Calculated properties

Within RPBE, Ta substituting for Si at the coincidence interface of Si-terminated CoSi2(111) with β-Si3N4(0001) (one solute atom per 0.49 nm², matched at 4:1 surface cells, rotated by 0°, Si3N4 strained by -1.2% and -1.2%) (remark: the same calculation in r2SCAN missed its lab check; an idealized interface, with no sites tried inside the Si3N4; depends on the coverage, as the cell is narrow; the fracture surfaces are metastable; holds only for this coverage, as the guest rebuilds the face; includes a transfer of charge that parted faces wouldn't have) is found to have a Rice-Wang change in work of separation per solute atom, solute on the Si$_{3}$N$_{4}$ fracture surface (negative if embrittling) of 0.33 eV.